Simulation summary

| crystal | symmetry | functional | result |
|---|---|---|---|
| FrAm(SO4)2 | P-1 | DFT-r2SCAN | effective density of states for holes at room temperature 3.4e+20 per cm³; E(VB) − E(VB−1) in the spin channel of the valence-band maximum 0.03 eV; splitting between the highest spin-up and highest spin-down valence states 1.79 eV |
| GdAtCl2 | C2/m | r2SCAN+rVV10 | effective density of states for holes at room temperature 5.4e+20 per cm³; E(VB) − E(VB−1) in the spin channel of the valence-band maximum 0.09 eV |
| Na3Cr2MoO6 | C2/m | r2SCAN+U | effective density of states for holes at room temperature 8.8e+19 per cm³; E(VB) − E(VB−1) in the spin channel of the valence-band maximum 0.13 eV; splitting between the highest spin-up and highest spin-down valence states 0.42 eV |
| AcZnPuO6 | P312 | DFT-r2SCAN | effective density of states for holes at room temperature 2.3e+20 per cm³; E(VB) − E(VB−1) in the spin channel of the valence-band maximum 0.28 eV; splitting between the highest spin-up and highest spin-down valence states 0.01 eV |
| C9H11MnN9O2 | C2/c | r2SCAN+rVV10 | effective density of states for holes at room temperature 6.6e+20 per cm³; E(VB) − E(VB−1) in the spin channel of the valence-band maximum 0.03 eV; splitting between the highest spin-up and highest spin-down valence states 1.24 eV |
| CaCoGeO4 | Pnma | r2SCAN+U | effective density of states for holes at room temperature 8.4e+19 per cm³; E(VB) − E(VB−1) in the spin channel of the valence-band maximum 0.00 eV; splitting between the highest spin-up and highest spin-down valence states 0.21 eV |
| Ba2Mn(HPO4)2(H2PO4)2 | P2_1/c | r2SCAN+U | effective density of states for holes at room temperature 7.9e+20 per cm³; E(VB) − E(VB−1) in the spin channel of the valence-band maximum 0.00 eV; splitting between the highest spin-up and highest spin-down valence states 1.31 eV |
| CoMn4O8 | R-3m | r2SCAN+U | effective density of states for holes at room temperature 1.2e+20 per cm³; E(VB) − E(VB−1) in the spin channel of the valence-band maximum 0.20 eV; splitting between the highest spin-up and highest spin-down valence states 0.33 eV |
| Ba2MgPuS5 | Cmc2_1 | r2SCAN+rVV10 | effective density of states for holes at room temperature 6.3e+19 per cm³; E(VB) − E(VB−1) in the spin channel of the valence-band maximum 0.00 eV; splitting between the highest spin-up and highest spin-down valence states 0.36 eV |
| MgCr2Te4 | Fd-3m | r2SCAN+rVV10 | effective density of states for holes at room temperature 4.8e+19 per cm³; E(VB) − E(VB−1) in the spin channel of the valence-band maximum 0.00 eV; splitting between the highest spin-up and highest spin-down valence states 0.16 eV |
| Rb4BiPu3O12 | I4/mmm | DFT-r2SCAN | effective density of states for holes at room temperature 3e+20 per cm³; E(VB) − E(VB−1) in the spin channel of the valence-band maximum 0.31 eV; splitting between the highest spin-up and highest spin-down valence states 0.73 eV |
| Tl2Nb6VCl18 | R-3 | r2SCAN+U | effective density of states for holes at room temperature 2.6e+19 per cm³; E(VB) − E(VB−1) in the spin channel of the valence-band maximum 0.36 eV; splitting between the highest spin-up and highest spin-down valence states 0.00 eV |